{"compound": "RbV3O8", "space_group": "P21/m", "method": "r²SCAN", "electronic contribution to the dielectric constant from r2SCAN": 4.17}
{"compound": "Ga2Te3", "space_group": "Cc", "method": "r2SCAN+rVV10", "bulk modulus B0 [GPa]": 31}